DFT results

formula, symmetry, case, theory, result
germanium(II) oxide, "Cmc2₁, #36", pressure: 4 GPa, rev-vdW-DF2, orientationally averaged effective hole mass (harmonic average) 1.200 m0
I6 Na2 Pb1 Sn1, "P4/mmm, #123", pressure: 3 GPa, PET-OMAD-S (machine-learned potential), lowest q = 0 optical phonon frequency ν_opt (minus sign if imaginary) -74.68 1/cm